{"compound": "Y2Fe", "space_group": "I4/mcm", "system": "no spin", "method": "DFT-PBE", "heat of formation [eV atom⁻¹]": 0.12}
{"compound": "LiBiF6(01-12) surface", "space_group": "R-3", "method": "band alignment in G0W0 (on r2SCAN's bands)", "ionization energy (G0W0) [eV]": 13.24, "G0W0 electron affinity [eV]": 6.20}
{"compound": "Pb3O2Se", "space_group": "Cm", "method": "DFT-r2SCAN", "density ρ [g/cc]": 7.33, "cohesive energy per atom [eV atom⁻¹]": 3.75}
{"compound": "Cu/Pd(100) system at a growth temperature of 320 K and a deposition flux of 2 monolayers/s", "method": "VASP (PBE)", "Ea for step descent [eV]": 0.515, "log₁₀ of the island number density in cm⁻²": 13.49, "exposed seed area fraction after 1 ML of deposition [%]": 12.9, "fraction of atoms that exchange places with seed atoms [%]": 0.0}
{"compound": "BaPd(10-10) surface", "space_group": "P63/mmc", "method": "DFT-PBE", "surface energy σ [J m-2]": 0.49}
{"compound": "TlNbO4", "space_group": "P2/c", "method": "r2SCAN+rVV10", "atomic volume [Å^3/atom]": 12.7}
{"compound": "Ca2TeI2", "space_group": "R-3m", "method": "r2SCAN+rVV10", "total magnetic moment per atom [μB/atom]": 0.00}
{"compound": "BaMg2I6", "space_group": "P-31m", "method": "r2SCAN+rVV10", "heat of formation [eV atom⁻¹]": -1.43}
{"compound": "Cs2Sn2S3", "space_group": "I213", "method": "DFT-HSE06", "calculated smallest direct gap [eV]": 1.64}
{"compound": "CaZn26S27", "space_group": "F-43m", "method": "DFT-r2SCAN", "density ρ [g/cc]": 4.02, "E_hull (compound itself excluded from the hull) [meV/atom]": 26, "cohesive energy per atom [eV atom⁻¹]": 3.23}
{"compound": "LiBa2MgSi2(001) surface", "space_group": "P-4m2", "method": "DFT-PBE", "workfunction [eV]": 2.10}
{"compound": "BaY2Pb2", "space_group": "I4/mmm", "method": "DFT-PBE", "total magnetic moment per atom [μB/atom]": 0.00}
{"compound": "Si(111) terminated with 2/3 H and 1/3 SiH3", "method": "DFT-PBEsol", "remark": "counted from the hydrogen-terminated face", "induced surface stress [N/m]": 0.0610}
{"compound": "MnNi4As2", "space_group": "P-421m", "method": "DFT-r2SCAN", "density ρ [g/cc]": 8.03, "E_hull (compound itself excluded from the hull) [meV/atom]": 61, "cohesive energy per atom [eV atom⁻¹]": 4.18, "Fermi-level density of states [per eV per atom]": 0.49}
{"compound": "dolomite-type BaTi(BO3)2", "space_group": "R-3", "method": "DFT-r2SCAN", "heat of formation [eV atom⁻¹]": -3.05}
{"compound": "LaIrIn", "space_group": "P-62m", "method": "DFT-r2SCAN", "total magnetic moment per atom [μB/atom]": 0.00}
{"compound": "Cu2ZnO2", "space_group": "I4/mmm", "method": "DFT-r2SCAN", "total magnetic moment per atom [μB/atom]": 0.00}
{"compound": "NbWO5Br(001) surface", "space_group": "P21", "method": "DFT-r2SCAN", "semi-local DFT ionization potential (IP) [eV]": 7.59, "semilocal EA [eV]": 5.44}
{"compound": "La2Co", "space_group": "Pnnm", "system": "(110) surface, no spin", "method": "DFT-PBE", "surface energy σ [J m-2]": 0.65}
{"compound": "ZnTe:P ([P] = 10^18.85 cm⁻³, growth temperature 1000 °C, anion share 1)", "method": "Our DFT code (r2SCAN)", "common logarithm of the number of holes per cubic centimeter": 19.52, "acceptor energy level [eV]": 0.0447, "log₁₀ of the charge carried by compensating defects in e per cm³": 14.81, "dopant supersaturation [eV]": -0.142}
{"compound": "H2O adsorbed at the Na site of LiF(001) under −2% strain", "method": "VASP (PBE-D3)", "EB [eV]": 0.449}
{"compound": "TiSi2O6", "space_group": "C2/c", "method": "DFT-HSE06", "calculated bandgap [eV]": 5.22}
{"compound": "half-Heusler TiNiSn", "method": "DFT-HSE06", "calculated bandgap [eV]": 0.60}
{"compound": "ordered BSe0.5S0.5", "space_group": "C2/m", "method": "DFT-HSE06", "calculated bandgap [eV]": 2.76}